Simulation summary

crystal; case; theory; remark; result
monoclinic HfO2(001) slab supported on non-crystalline SiO2; "O vacancy with 2 La in place of 2 Hf beside it (charge +2; 1.0 Å into the monoclinic HfO2 from the interface; nearest its centre are La at 1.7 Å, La at 1.8 Å and O at 2.1 Å) in a stack"; PBEsol on HSE06 geometries; "atoms' shifts narrowly missed their lab check; one small model of the interface"; "initial-state O 1s BE with the defect minus that without it, for one atom 2.1 Å from the defect center 0.55 eV; initial-state O 1s BE with the defect minus that without it, for one atom 2.5 Å from the defect center 0.71 eV; initial-state O 1s BE with the defect minus that without it, for one atom 2.6 Å from the defect center 0.39 eV; initial-state O 1s core-electron binding energy shift (ΔCEBE) induced by the defect on one atom lying 2.8 Å from its centre, the 3rd of 3 classes at that radius from highest to lowest value 0.29 eV; defect-induced chemical shift of the oxygen 1s binding energy (initial state, one atom, 2nd highest value among 3 environments at 2.8 Å from the defect centre) 0.75 eV; defect-induced O 1s core-level binding energy shift (initial-state approximation, single atom at 2.8 Å from the defect centre, highest-valued of 3 groups there) 1.33 eV"
monoclinic HfO2(010) between TiN(001) electrodes with 3.7 more O per nm²; "interstitial N (1.7 Å into the monoclinic HfO2(010) from the electrode's outer plane; nearest its centre are N at 0.0 Å, Ti at 1.9 Å and Ti at 1.9 Å) in a stack"; PBEsol on r²SCAN geometries; "atoms' shifts narrowly missed their lab check; one small model of the interface; includes a wider rearrangement of the stack"; "initial-state O 1s BE with the defect minus that without it, for one atom 3.0 Å from the defect center 0.01 eV; initial-state O 1s BE with the defect minus that without it, for one atom 3.2 Å from the defect center -0.01 eV; initial-state O 1s core-electron binding energy shift (ΔCEBE) induced by the defect on one atom lying 3.3 Å from its centre, the 3rd of 3 classes at that radius from highest to lowest value -0.09 eV; defect-induced chemical shift of the oxygen 1s binding energy (initial state, one atom, 2nd highest value among 3 environments at 3.3 Å from the defect centre) 0.03 eV; defect-induced O 1s core-level binding energy shift (initial-state approximation, single atom at 3.3 Å from the defect centre, highest-valued of 3 groups there) 0.17 eV; initial-state O 1s BE with the defect minus that without it, for one atom 3.5 Å from the defect center -0.02 eV"
SiO2 film on the Si(001) substrate in model 3; "O vacancy (charge 0; 2.7 Å into the amorphous SiO2 from the interface; nearest its centre are Si at 1.2 Å, Si at 1.5 Å and O at 2.1 Å) in a stack"; PBEsol on HSE06 geometries; "atoms' shifts narrowly missed their lab check; one small model of the interface"; "mean initial-state O 1s core-electron binding energy shift (ΔCEBE) induced by the defect on 2 atoms lying 2.6 Å from its centre -0.01 eV; initial-state O 1s BE with the defect minus that without it, for one atom 3.2 Å from the defect center 0.06 eV; initial-state Si 2p BE with the defect minus that without it, for one atom 3.4 Å from the defect center 0.12 eV; initial-state Si 2p BE with the defect minus that without it, for one atom 3.7 Å from the defect center 0.05 eV; initial-state O 1s BE with the defect minus that without it, for one atom 3.7 Å from the defect center 0.01 eV; defect-induced ΔE_B(O 1s) (initial state, one atom 3.8 Å from the defect center, lower of 2 distinct values there) -0.05 eV"